First-principles data

With PBE, we obtain for TaNbN₂ (tantalum niobium nitride) (Imm2) a CBM effective mass of 0.47 m_0.

With PBE, we obtain for Na₂O₃Te (Pma2) (uniaxial strain ε = -0.75% along [100]) a CBM effective mass of 0.96 m_0.